Computed values

Formula & Case & Method & Remark & Result \\
\hline
amorphous In-Ga-Zn-O (In:Ga:Zn = 1:2:1) & O atom (neighbours Ga at 1.83 Å (which has 4 O), Ga at 1.89 Å (4 O), Zn at 1.92 Å (4 O); 2.41 Å from the defect) at an O vacancy (charge 0; the missing O was bonded to 3 Ga; nearest metals Ga at 1.5 Å, Ga at 1.7 Å, Ga at 2.6 Å, Ga at 3.4 Å and Zn at 3.4 Å) & r²SCAN & such values missed their lab check; a learned potential made the glass & quadrupole coupling C_Q of ¹⁷O 4.94 MHz; field-gradient asymmetry η 0.52 \\
am-InGaZnO4 & O atom (neighbours Zn at 1.99 Å (which has 4 O), In at 2.15 Å (4 O), In at 2.18 Å (5 O), In at 2.34 Å (6 O); 1.94 Å from the defect) at an O vacancy (charge +2; the missing O was bonded to 2 In and 2 Zn; nearest metals Zn at 2.0 Å, In at 2.2 Å, In at 2.5 Å, Zn at 2.6 Å and Ga at 3.1 Å) & r²SCAN & such values missed their lab check; a learned potential made the glass; includes a lasting rearrangement of the glass & quadrupole coupling C_Q of ¹⁷O 3.04 MHz; field-gradient asymmetry η 0.17 \\
amorphous In-Ga-Zn oxide (In:Ga:Zn = 5:1:6) & O atom (bonded to 2 In, 1 Ga and 1 Zn at 1.82 to 2.45 Å), defect-free, quenched sample 4 & r²SCAN & such values missed their lab check; a learned potential made the glass & quadrupole coupling C_Q of ¹⁷O 4.04 MHz; field-gradient asymmetry η 0.29 \\
amorphous In-Ga-Zn-O (In:Ga:Zn = 4:1:1) & O atom (bonded to 2 In and 2 Zn; 3.15 Å from the defect) at an O vacancy (charge +2; the missing O was bonded to 3 In and 1 Zn; nearest metals In at 2.4 Å, In at 2.4 Å, In at 2.5 Å, Zn at 2.5 Å and Zn at 3.2 Å) & HSE06 on r2SCAN geometries & such values missed their lab check; a learned potential made the glass; the sign means little, as η is near 1 & quadrupole coupling C_Q of ¹⁷O 3.02 MHz \\
amorphous In-Ga-Zn-O (In:Ga:Zn = 3:1:2) & O atom (bonded to 2 In, 1 Ga and 1 Zn; to 1 In, 1 Ga and 1 Zn without the defect; 2.64 Å from the defect) at interstitial H (charge -1; as H on metal; nearest metals Zn at 1.7 Å, In at 1.9 Å, Ga at 2.4 Å, Zn at 3.2 Å and In at 3.3 Å) & HSE06 on r2SCAN geometries & such values missed their lab check; a learned potential made the glass; usually not the lowest form at this charge & quadrupole coupling C_Q of ¹⁷O 2.49 MHz \\
am-In2O3 & O atom (bonded to 4 In; 3.20 Å from the defect) at an O vacancy (charge 0; the missing O was bonded to 3 In; nearest metals In at 1.5 Å, In at 2.0 Å, In at 2.3 Å, In at 3.4 Å and In at 3.6 Å) & r²SCAN & such values missed their lab check; a learned potential made the glass; it may ionize in a larger cell & quadrupole coupling C_Q of ¹⁷O 1.42 MHz; field-gradient asymmetry η 0.61 \\
amorphous In-Ga-Zn oxide (In:Ga:Zn = 1:1:4) & O atom (bonded to 1 In and 3 Zn; 3.21 Å from the defect) at interstitial H (charge -1; as H on metal; nearest metals Zn at 1.7 Å, Zn at 1.8 Å, Zn at 2.4 Å, Zn at 2.6 Å and Zn at 2.6 Å) & LAK on r2SCAN geometries & such values missed their lab check; a learned potential made the glass; usually not the lowest form at this charge & quadrupole coupling C_Q of ¹⁷O 2.45 MHz \\
amorphous In-Ga-Zn-O (In:Ga:Zn = 2:2:1) & O atom (bonded to 1 In, 1 Ga and 1 Zn; 1.79 Å from the defect) at interstitial H (charge -1; as a hydroxyl; nearest metals Zn at 2.4 Å, In at 2.7 Å, In at 2.8 Å, Ga at 2.9 Å and In at 3.1 Å) & HSE06 on r2SCAN geometries & such values missed their lab check; a learned potential made the glass; metals trap two of the electrons, and in HSE06 such forms are almost never as stable as charge +1 & quadrupole coupling C_Q of ¹⁷O 4.09 MHz \\
am-Ga2O3 & O atom (bonded to 4 Ga; 3.09 Å from the defect) at an O vacancy holding one H (charge -1; as H on metal; the missing O was bonded to 3 Ga; nearest metals Ga at 1.7 Å, Ga at 1.8 Å, Ga at 2.5 Å, Ga at 3.0 Å and Ga at 3.7 Å) & HSE06 on r2SCAN geometries & such values missed their lab check; a learned potential made the glass; metals trap two of the electrons, and in HSE06 such forms are almost never as stable as charge +1 & quadrupole coupling C_Q of ¹⁷O -3.33 MHz \\
amorphous indium zinc oxide with an atomic In:Zn ratio of 2:1 & O atom (bonded to 2 In and 2 Zn; 3.77 Å from the defect) at interstitial H (charge -1; as a hydroxyl; nearest metals In at 2.3 Å, Zn at 2.3 Å, In at 2.4 Å, In at 2.5 Å and In at 2.9 Å) & LAK on r2SCAN geometries & such values missed their lab check; a learned potential made the glass; it may ionize in a larger cell; metals trap two of the electrons, and in HSE06 such forms are almost never as stable as charge +1; includes a lasting rearrangement of the glass & quadrupole coupling C_Q of ¹⁷O -2.51 MHz \\
amorphous indium gallium oxide with an atomic In:Ga ratio of 1:1 & O atom (bonded to 3 In and 1 Ga; 2.65 Å from the defect) at an O vacancy holding one H (charge -1; as H on metal; the missing O was bonded to 3 In and 1 Ga; nearest metals Ga at 1.7 Å, In at 1.8 Å, In at 2.5 Å, Ga at 3.6 Å and Ga at 3.7 Å) & r²SCAN & such values missed their lab check; a learned potential made the glass; metals trap two of the electrons, and in HSE06 such forms are almost never as stable as charge +1 & quadrupole coupling C_Q of ¹⁷O -1.96 MHz; field-gradient asymmetry η 0.80 \\
amorphous In-Ga-Zn-O (In:Ga:Zn = 1:3:2) & O atom (bonded to 1 In, 1 Ga and 2 Zn; 3.06 Å from the defect) at interstitial H (charge +1; as a hydroxyl; nearest metals Zn at 2.4 Å, In at 2.5 Å, In at 2.8 Å, Ga at 2.9 Å and Zn at 2.9 Å) & r²SCAN & such values missed their lab check; a learned potential made the glass & quadrupole coupling C_Q of ¹⁷O 1.33 MHz; field-gradient asymmetry η 0.79 \\
amorphous In-Ga-Zn-O (In:Ga:Zn = 10:1:1) & O atom (bonded to 3 In and 1 Zn; 3.32 Å from the defect) at an O vacancy (charge 0; the missing O was bonded to 2 In and 1 Ga; nearest metals Ga at 1.8 Å, In at 2.1 Å, In at 2.6 Å, In at 3.1 Å and In at 3.2 Å) & r²SCAN & such values missed their lab check; a learned potential made the glass; it may ionize in a larger cell & quadrupole coupling C_Q of ¹⁷O -1.55 MHz; field-gradient asymmetry η 0.82 \\
amorphous indium zinc oxide with an atomic In:Zn ratio of 1:3 & O atom (bonded to 4 Zn at 1.94 to 2.08 Å), defect-free quenched configuration #3 & LAK on r2SCAN geometries & such values missed their lab check; a learned potential made the glass & quadrupole coupling C_Q of ¹⁷O 3.16 MHz \\
amorphous indium gallium oxide with an atomic In:Ga ratio of 1:5 & O atom (bonded to 1 In and 2 Ga; 3.43 Å from the defect) at an O vacancy (charge +2; the missing O was bonded to 1 In and 2 Ga; nearest metals Ga at 2.0 Å, In at 2.4 Å, Ga at 2.5 Å, Ga at 3.4 Å and Ga at 3.7 Å) & HSE06 on r2SCAN geometries & such values missed their lab check; a learned potential made the glass; the structure isn't a minimum in HSE06; includes a lasting rearrangement of the glass & quadrupole coupling C_Q of ¹⁷O 4.51 MHz \\
amorphous In-Ga-Zn-O (In:Ga:Zn = 3:1:1) & O atom (bonded to 2 In and 1 Ga at 1.81 to 2.18 Å), defect-free quenched configuration #1 & r²SCAN & such values missed their lab check; a learned potential made the glass & quadrupole coupling C_Q of ¹⁷O 4.23 MHz; field-gradient asymmetry η 0.26 \\